Simulation summary

RPBE//r2SCAN+rVV10 predicts that the etch step (*O)2Si(OH)2 + H2O(g) + H2O(g) → (*O)Si(OH)3 + *OH + H2O(g) (H2O breaking the Si-O back bond, with a second H2O as the proton's relay) on hydroxylated α-quartz SiO$_2$(0001) (9.7 geminal silanols/nm²) (1.44 nm² surface cell) (remark: not checked against measurements; a better way to the gas may need less) has an energy required to desorb the volatile reaction product of 0.13 eV.
r2SCAN+rVV10 gives the reaction H* + H* → H2(g) (recombinative desorption) at neighbouring atoms of two dimers in one row (Ge-H and Si-H) on otherwise bare Ge(001)-(2×1) (2.56 nm² surface cell) (remark: not checked against measurements; includes a rearrangement after desorption) an energy cost of desorbing the gaseous product from the surface of -0.06 eV.
rev-vdW-DF2//r2SCAN+rVV10 predicts that the etch step (*Si)3Si• + ClF3(g) → (*Si)3SiF + ClF2(g) (the dangling bond taking F from ClF3) on Si(111) with a monolayer of H (one on each outermost Si atom) (1.15 nm² surface cell) (remark: not checked against measurements; includes a rearrangement after desorption; other bonds change too) has an energy required to desorb the volatile reaction product of -0.55 eV.
RPBE//r2SCAN+rVV10 gives the etch step *MoBr3 + *Br → MoBr4(g) (the Mo is an adatom, and takes Br from the terrace) on Mo(110) with 3.6 Br per nm² on its terrace (1.12 nm² cell) (remark: not checked against measurements; the open-shell product is less sure) a desorption energy of the gaseous reaction product of 3.68 eV.
ωB97M-V//r2SCAN+rVV10 predicts that the reaction N-H* + Mo(NtBu)2(NMe2)2 → N-Mo(NtBu)2(NMe2)* + HNMe2 (first ligand exchange) on β-Si3N4(0001) with 6.0 NH2 and 6.0 NH per nm² (1.50 nm² cell) (remark: not checked against measurements; includes a rearrangement after desorption) has an energy cost of desorbing the gaseous product from the surface of -0.14 eV.